First-principles data

formula; space group; case; theory; remark; result
zinc-blende CdTe; F-43m; -; a fit to the RPA's screening (on r2SCAN's bands); -; inverse range of the dielectric screening 1.13 Å⁻¹
YZrNi8B2 (0001) surface; P6/mmm; ISPIN = 1; DFT-r2SCAN; -; specific surface energy 2.08 J m⁻²
Cu2HgSnTe2Se2; C2; -; r2SCAN+rVV10; -; "crystal elongation from the Wulff construction 1.02; degree of flatness of the equilibrium particle shape 1.113; weighted surface energy of the Wulff shape 0.47 J m⁻²; formation energy ΔE_f for a 5 nm crystallite -0.135 eV atom⁻¹; sphericity (Wulff construction) 0.95"
Dy2Co2Ga; Immm; -; DFT-r2SCAN; -; volume per atom 18.5 Å3/atom
Zr2AlGe; P2_1/m; -; DFT-r2SCAN; −0.97 eV and −0.93 eV on other faces; r²SCAN adsorption energy of H -0.56 eV
Hf2Ni3Si (21-30) surface; P6_3/mmc; ISPIN = 1; DFT-r2SCAN; -; WF 4.09 eV
VS2I2; P-1; -; DFT-r2SCAN; -; "largest local moment 1.11 Bohr magnetons; magnetization 0.00 T; ferromagnetic stabilization energy relative to the lowest competing magnetic order -78 meV per magnetic atom"
Mg; Im-3m; -; DFT-r2SCAN; -; formation energy per atom 0.03 eV atom⁻¹
Hf2Ta2Al3; P6/mmm; -; DFT-r2SCAN; -; "G 103 GPa; Young's modulus 252 GPa"
ordered InSb0.75As0.25; P-43m; Zn substituting for In; the study of a defect (r2SCAN+rVV10, against HSE06's band edges); -; defect formation energy (DFE) with E_F at the center of the band gap, under defect-favoring growth conditions 0.28 eV
antiperovskite Ca3SnO; Pm-3m; -; r2SCAN+rVV10; -; "G 53 GPa; Young's modulus 124 GPa"
CaAg5In7; Imm2; -; DFT-r2SCAN; -; total magnetic moment per atom 0.00 Bohr magnetons per atom